At the PBEsol level, K2BaGeO4 [#82] shows a density of 3.668 g/cm³, a mean distance to the nearest neighbour of 2.104 Å, a lattice constant a of 5.891 Å and a mean distance from the Ba site to its 4 nearest neighbours of 2.494 Å. According to r2SCAN, Ag2AuSn [#156] has a density of 11.25 g/cm³, a mean distance to the nearest neighbour of 2.889 Å, a lattice constant a of 3.108 Å, a lattice constant c of 9.374 Å and a mean distance from the Au site to its 12 nearest neighbours of 3.017 Å. At the r2SCAN level, ordered PbSe0.5Te0.5 [#123] shows a density of 7.976 g/cm³, a mean distance to the nearest neighbour of 3.185 Å, a lattice constant a of 4.504 Å, a lattice constant c of 6.372 Å and a mean distance from the Pb site to its 6 nearest neighbours of 3.185 Å. At the PBE level, Li2VNbS6 [#146] shows a density of 3.098 g/cm³, a mean distance to the nearest neighbour of 2.304 Å, a lattice constant a of 6.252 Å, a lattice constant c of 16.63 Å and a mean distance from the V site to its 6 nearest neighbours of 2.401 Å. According to PBE+D3(BJ), ordered ReVS3.5Se0.5 [#6] has a density of 6.448 g/cm³, a mean distance to the nearest neighbour of 2.370 Å, a lattice constant a of 5.498 Å, a lattice constant b of 3.105 Å, a lattice constant c of 11.73 Å and a β of the conventional cell of 90.10 °. According to LDA, Sn2BiTaO6 [#225] has a density of 8.119 g/cm³, a mean distance to the nearest neighbour of 2.182 Å, a lattice constant a of 8.396 Å and a mean distance from the Sn site to its 12 nearest neighbours of 2.972 Å. According to PBEsol, InBNAs [#160] has a density of 6.013 g/cm³, a mean distance to the nearest neighbour of 1.834 Å, a lattice constant a of 3.455 Å, a lattice constant c of 17.20 Å and a mean distance from the In site to its 3 nearest neighbours of 2.167 Å. According to PBEsol, cubic barium tin oxide [#221] has a density of 7.140 g/cm³, a mean distance to the nearest neighbour of 2.239 Å, a lattice constant a of 4.135 Å and a mean distance from the Sn site to its 6 nearest neighbours of 2.068 Å. When BaSnO3 (Pm-3m) is measured, the density is 7.24 g/cm³ (cubic, 298 K) and a = 4.11 Å (cubic).